Calculated properties

Q: What does r2SCAN give for MgHfPtGa (space group F-43m, #216)?
A: The electronic density of states N(EF) with SO coupling is 0.35 per eV per atom.

Task: estimate the r2SCAN result for YIrGe (space group P-62m, #189).
Answer: electronic density of states N(EF) with SO coupling 0.28 per eV per atom

Q: What does r2SCAN give for Li3Pt2Ge2 (space group R-3m)?
A: The electronic density of states N(EF) with SO coupling is 0.31 per eV per atom.

Task: estimate the r2SCAN result for ScMgIr2 (space group Fm-3m, #225).
Answer: electronic density of states N(EF) with SO coupling 0.41 per eV per atom and cohesive energy Ec including the spin-orbit interaction 5.36 eV atom⁻¹

Q: What does r2SCAN give for IrCuAu (space group P4/nmm, #129)?
A: The electronic density of states N(EF) with SO coupling is 0.41 per eV per atom.

Q: What does r2SCAN give for Sc3TaCo4 (space group P4/mmm, #123)?
A: The electronic density of states N(EF) with SO coupling is 0.42 per eV per atom and the cohesive energy Ec including the spin-orbit interaction is 5.05 eV atom⁻¹.

Task: estimate the r2SCAN result for YScCTe (space group P63mc).
Answer: electronic density of states N(EF) with SO coupling 0.15 per eV per atom

Task: estimate the r2SCAN result for YTiIr (space group P4/nmm, #129).
Answer: electronic density of states N(EF) with SO coupling 1.16 per eV per atom and cohesive energy Ec including the spin-orbit interaction 5.83 eV atom⁻¹

Q: What does r²SCAN+rVV10 give for Y4IrTeSe2 (space group P2/m, #10)?
A: The electronic density of states N(EF) with SO coupling is 0.50 per eV per atom.

Q: What does r2SCAN give for Hf2Co6B (space group Fm-3m, #225)?
A: The electronic density of states N(EF) with SO coupling is 0.31 per eV per atom and the cohesive energy Ec including the spin-orbit interaction is 5.41 eV atom⁻¹.

Task: estimate the r2SCAN result for Ta4Nb4Rh (space group I4/mmm, #139).
Answer: electronic density of states N(EF) with SO coupling 0.87 per eV per atom and cohesive energy Ec including the spin-orbit interaction 6.94 eV atom⁻¹

Task: estimate the r2SCAN result for Pt8GeSi2 (space group C2/m).
Answer: electronic density of states N(EF) with SO coupling 0.37 per eV per atom

Task: estimate the r²SCAN+rVV10 result for LaRhSb (space group I41md, #109).
Answer: electronic density of states N(EF) with SO coupling 0.50 per eV per atom

Q: What does r2SCAN give for Mg2Pd3Sn3 (space group P63/mcm, #193)?
A: The electronic density of states N(EF) with SO coupling is 0.36 per eV per atom.

Task: estimate the r2SCAN result for Y6Ru5Pt (space group Immm, #71).
Answer: electronic density of states N(EF) with SO coupling 0.51 per eV per atom and cohesive energy Ec including the spin-orbit interaction 5.49 eV atom⁻¹

Q: What does r2SCAN give for NiPdPtSn (space group P4/nmm, #129)?
A: The electronic density of states N(EF) with SO coupling is 0.51 per eV per atom.

Task: estimate the r2SCAN result for U2Fe3Si5 (space group Ibam, #72).
Answer: electronic density of states N(EF) with SO coupling 0.66 per eV per atom

Task: estimate the r2SCAN result for Ti2MnPt2CuGa2 (space group P-4m2).
Answer: electronic density of states N(EF) with SO coupling 0.47 per eV per atom

Task: estimate the r2SCAN result for Y3MgPt12 (space group P4/mmm).
Answer: electronic density of states N(EF) with SO coupling 0.76 per eV per atom and cohesive energy Ec including the spin-orbit interaction 5.63 eV atom⁻¹

Q: What does r2SCAN give for Ba3Pu2MoO9 (space group P2/m, #10)?
A: The electronic density of states N(EF) with SO coupling is 0.20 per eV per atom.

Q: What does r2SCAN give for ZrCuAu (space group P-6m2)?
A: The electronic density of states N(EF) with SO coupling is 0.58 per eV per atom.

Q: What does r2SCAN give for GdPdSb (space group P63mc, #186)?
A: The electronic density of states N(EF) with SO coupling is 0.09 per eV per atom.

Task: estimate the r2SCAN result for NdPtSi (space group I41md).
Answer: electronic density of states N(EF) with SO coupling 0.64 per eV per atom

Q: What does r2SCAN give for Y3NiSn3Ge2 (space group P-62m, #189)?
A: The electronic density of states N(EF) with SO coupling is 0.56 per eV per atom.

Q: What does r2SCAN give for Tm5Os4Ge10 (space group P4/mbm, #127)?
A: The electronic density of states N(EF) with SO coupling is 0.50 per eV per atom.

Task: estimate the r2SCAN result for Y5Ru2Bi (space group I4/mcm, #140).
Answer: electronic density of states N(EF) with SO coupling 0.88 per eV per atom

Q: What does r2SCAN give for Sr3Pt4Zn4 (space group Immm, #71)?
A: The electronic density of states N(EF) with SO coupling is 0.41 per eV per atom.

Q: What does r2SCAN give for Hf3ZrCo8 (space group R3m, #160)?
A: The electronic density of states N(EF) with SO coupling is 0.47 per eV per atom and the cohesive energy Ec including the spin-orbit interaction is 5.32 eV atom⁻¹.

Q: What does r²SCAN+rVV10 give for Pr3PtI3 (space group I4132, #214)?
A: The electronic density of states N(EF) with SO coupling is 0.58 per eV per atom.

Task: estimate the r2SCAN result for Hf2TiNiPd3As4 (space group Pm, #6).
Answer: electronic density of states N(EF) with SO coupling 0.09 per eV per atom

Task: estimate the r2SCAN result for UPdGe (space group Pnma, #62).
Answer: electronic density of states N(EF) with SO coupling 0.74 per eV per atom

Q: What does r2SCAN give for PtSi2 (space group Pnnm, #58)?
A: The electronic density of states N(EF) with SO coupling is 0.32 per eV per atom and the cohesive energy Ec including the spin-orbit interaction is 5.23 eV atom⁻¹.